- InSe3 [P1], electrons: r2SCAN+SOC (remark: The undoped crystal's own electrons and holes change the coefficient by 10 μV/K or more up to 10¹⁸ per cm³ at 900 K, and the second set's often at heavier doping and lower temperature too. Those values hang on the gap, and on giving electrons and holes the same relaxation time. r2SCAN usually makes a gap too narrow. HSE06 gives these bands a gap of 1.40 eV) Seebeck coefficient at 600 K and a carrier concentration of 1e+18 cm⁻³ -570 uV/K, Seebeck coefficient at 600 K and a carrier concentration of 1e+19 cm⁻³ -373 uV/K, Seebeck coefficient at 600 K and a carrier concentration of 1e+20 cm⁻³ -187 uV/K, Seebeck coefficient at 600 K and a carrier concentration of 1e+21 cm⁻³ -50 uV/K
- Mg3ZnO4 [P4/mmm], electrons: r2SCAN+SOC Seebeck coefficient at room temperature and a carrier concentration of 1e+18 cm⁻³ -358 uV/K, Seebeck coefficient at room temperature and a carrier concentration of 1e+19 cm⁻³ -173 uV/K, Seebeck coefficient at room temperature and a carrier concentration of 1e+20 cm⁻³ -50 uV/K
- AgBiO<sub>2</sub> [P2<sub>1</sub>/m, no. 11]: r2SCAN+rVV10 E<sub>form</sub> -0.88 eV atom⁻¹
- K<sub>2</sub>CdSb(SH)S<sub>3</sub> [P-1, no. 2]: r2SCAN and r2SCAN+rVV10 highest polar longitudinal optical phonon frequency 2617 cm-1